Computed values

With a learned potential, on a structure that it relaxed and DFT didn't, we obtain for hexagonal Hf5Zr4 (P6_3/mcm) (partner: MgO(001)) a Wad on MgO(001) (MLIP energies and relaxed geometry, no DFT relaxation) of 1.38 J m-2 and a Wad/W_coh with MgO(001) (MLIP energies and geometry, not DFT-relaxed) of 0.34.
With r²SCAN+rVV10, we obtain for cubic antiperovskite Ca3PN(110)/orthorhombic Si2CN4(100) a work of separation W_sep of 2.13 J m-2, a minimum atom–atom distance between film and substrate of 1.68 Å and a dipole-induced potential shift at the interface of -2.34 eV.
With r²SCAN+rVV10 with HSE06 band edges, we obtain for fcc Al(110) on top of cubic SiGe(110), coincidence cell 2 (remark: this method failed a lab check: a barrier's change between two metals on one substrate) an electron injection barrier of 0.756 eV and a hole injection barrier of 0.252 eV.
With r²SCAN+rVV10, we obtain for Fm-3m Pt(110) on Pnma MoO3(100) (remark: this method failed a lab check: work of separation) a work of separation W_sep of 1.01 J m-2.
With HSE06 + spin-orbit coupling, we obtain for the junction between In0.0625Ga0.9375As0.5625Sb0.4375 and In0.75Al0.25As0.9375Sb0.0625, pseudomorphic on InP(001) a CBO (second layer relative to the first layer) of -0.215 eV, a VBO (first layer relative to the second layer) of 0.326 eV, a calculated band gap Eg of the first layer of 0.648 eV and a calculated band gap Eg of the second layer of 0.759 eV.
With r²SCAN+rVV10, we obtain for Fm-3m Pt(100) on I4/mmm SnF4(001) (remark: this method failed a lab check: work of separation) a work of separation W_sep of 0.362 J m-2.
With r²SCAN+rVV10, we obtain for P21/c La2SiO5(010) on F-43m AlAs(110) a work of separation W_sep of 0.700 J m-2, a minimum atom–atom distance between film and substrate of 1.78 Å and a dipole-induced potential shift at the interface of -1.22 eV.
Calculations on hexagonal Ti5Si3(0001) on top of hexagonal BN(0001) with r²SCAN+rVV10 with HSE06 band edges (remark: this method failed a lab check: a barrier's change between two metals on one substrate) yield an electron injection barrier of 1.27 eV and a hole injection barrier of 4.25 eV.
Calculations on hexagonal Ti(10-10) on top of tetragonal Ba3In2O6(001) with r²SCAN+rVV10 with HSE06 band edges (remark: this method failed a lab check: a barrier's change between two metals on one substrate) yield an electron injection barrier of 0.207 eV and a hole injection barrier of 1.91 eV.
With r2SCAN, we obtain for tetragonal MgPd2 (I4/mmm) a theoretical density of 8.59 g/cm3, a signed distance to the hull of all other phases (positive above) of 60 meV per atom, an atomisation energy per atom of 3.83 eV/atom and an electronic density of states at the Fermi level N(EF) of 0.30 per eV per atom.
Calculations on MgZr3N (Pm-3m) with r2SCAN yield a volume per atom of 18 Å^3/atom.
With r²SCAN+rVV10, we obtain for tetragonal Sn(100)/cubic ZnSe(110) (remark: this method failed a lab check: work of separation) a work of separation W_sep of 0.408 J m-2.
With r²SCAN+rVV10, we obtain for cubic ZrO2(111)/InSe(0001) (P6_3/mmc) a work of separation W_sep of 0.261 J m-2, a minimum atom–atom distance between film and substrate of 3.21 Å and a dipole-induced potential shift at the interface of 0.00414 eV.
With r²SCAN+rVV10 with HSE06 band edges, we obtain for spinel ZnAl2S4(100) with a tetragonal KAlF4(001) overlayer a VBO (film relative to the substrate) of -0.661 eV and a CBO (film relative to the substrate) of 5.63 eV.
Calculations on tetragonal ThMnGeO (P4/nmm) with r2SCAN yield a magnetic moment per atom of 0.0 μB per atom.
Calculations on PbHg3CdZn4Sn3O16 (P1) with r2SCAN yield an E_form of -1.3 eV/atom.